dissociation of adsorbed MoO2Cl2 into adsorbed MoOCl2 and O on NH-precovered Mo(110) (7.1 NH per nm²), lateral cell area: 1.12 nm² by harmonic transition-state theory on rev-vdW-DF2 (remark: this method missed its lab check on clean surfaces' barriers; the layer has a lower arrangement that the search missed; the layer rearranges into a higher form than its reference, and a lower one may exist; the search may have missed a lower arrangement of the layer; may be too fast, as any rise to the separated fragments isn't counted) -> log10 γ (reaction probability per gas-phase collision with the surface, no blocking by the layer, 300 °C) 0.0